DFT results

We ran r2SCAN on an In atom (bonded to 5 O; to 6 O without the defect; 2.29 Å from the defect) at an O vacancy (charge 0; the missing O was bonded to 2 In and 1 Zn; nearest metals Zn at 1.7 Å, In at 1.8 Å, In at 2.3 Å, Ga at 3.2 Å and Ga at 3.2 Å) in amorphous InGaZnO4 (cooled at 270 K/ps) (remark: not checked against measurements; a learned potential made the glass; with the core hole its sign may differ) and found that its initial-state In 1s binding-energy shift (relative to its element's mean in the defect-free film) is -0.15 eV and its initial-state In 1s binding-energy shift (relative to the same atom without the defect) is 0.51 eV.